α-cristobalite SiO$_2$(101) surface with 4.9 F atoms per nm², one impact of a neutral 50 eV Ar atom, normal incidence, b(F) = 0.67 Å and b(Si) = 1.21 Å, with F 0.9 Å above and Si 0.6 Å below the top, T$_s$ = 0 K / RPBE on r2SCAN geometries (remark: not checked against measurements; one trajectory, not a mean) / E$_{final}$ − E$_{initial}$ (relaxed slab + outgoing species at rest vs. untouched slab + free projectile): 3.15 eV